First-principles data

## InGaZnO4 (amorphous), Zn atom (bonded to 4 O; 3.98 Å from the defect) at an O vacancy holding one H (charge +1; as H on metal; the missing O was bonded to 1 In, 1 Ga and 2 Zn; nearest metals Ga at 2.0 Å, Zn at 2.2 Å, Zn at 2.4 Å, In at 3.0 Å and Ga at 3.1 Å)
r²SCAN results
remark: not checked against measurements; a learned potential made the glass; without the cell's charged background, about 0.2 eV higher per unit of positive charge; with the core hole its sign may differ
Zn 1s binding energy shift in the initial-state approximation, relative to the Zn mean in the pristine film: -0.13 eV
defect-induced initial-state shift in the Zn 1s binding energy of the same atom: -0.43 eV